compound	space group	case	functional	remark	result
aqueous cleavage of the Si-C bond of Si(OH)2F-CH2SiH3 (a cluster model of SiC or SiCO) by F⁻ with NH4⁺	-	associative mechanism, 3 additional explicit waters, preformed etchant complex at 1 mol/L	LC-ωPBE-D3(BJ)/SMD//B3LYP-D4	this method missed its lab check	free energy of activation ΔG_act (25 °C, max. rise from reactants or any prior minimum) 165.5 kJ/mol; log10 of the pseudo-first-order Eyring rate constant per bond in s⁻¹ at 25 °C and 1 mol/L preassociated etchant -16.2
GaN (gallium nitride)	#216	tensile loading in the [110] direction, uniaxial stress state	r²SCAN	-	bond distance r_Ga–N (bond with the largest elongation, ε_tensile = 0%) 1.950 angstrom; bond distance r_Ga–N (bond with the largest elongation, ε_tensile = 1%) 1.956 angstrom; bond distance r_Ga–N (bond with the largest elongation, ε_tensile = 2.5%) 1.966 angstrom; bond distance r_Ga–N (bond with the largest elongation, ε_tensile = 5%) 1.982 angstrom; bond distance r_Ga–N (bond with the largest elongation, ε_tensile = 7.5%) 2.000 angstrom; bond distance r_Ga–N (bond with the largest elongation, ε_tensile = 10%) 2.020 angstrom
low-cristobalite SiO2 (101) facet terminated by single silanols at 4.9/nm²	-	Ru atom (in C7H9O3Ru; bonded to 3 C, and to 2 O of the surface) of the adsorbed product of the step O-Ru(EtCp)* + O3 → O-Ru(EtCpO3)* (earlier: Ru(EtCp)(dmpd) binds at O-H and loses dmpd as Hdmpd; dmpd = 2,4-dimethylpentadienyl), 0.61 nm⁻² coverage	r2SCAN ΔSCF on r2SCAN+rVV10 geometries	its lab check passed, but had no case like this; its calibration, in a metal, may not carry over; the product may have lower forms; about the mean of a spin-split line; less sure for a transition metal in a compound	BE(Ru 3d5/2) relative to E_vac of the surface prior to adsorption (single-line experimental calibration) 286.81 eV
gaseous FeCpCl(CO)2	-	name: dicarbonylchloro(cyclopentadienyl)iron	binary-encounter-Bethe (BEB) theory on Hartree-Fock orbitals with an ωB97M-V threshold	not checked against measurements	electron-impact ionisation rate coefficient for Maxwellian electrons at kT = 2 eV 6e-16 m³/s; electron-impact ionisation rate coefficient for Maxwellian electrons at kT = 3 eV 4.3e-15 m³/s; electron-impact ionisation rate coefficient for Maxwellian electrons at kT = 5 eV 2.6e-14 m³/s; electron-impact ionisation rate coefficient for Maxwellian electrons at kT = 10 eV 1.3e-13 m³/s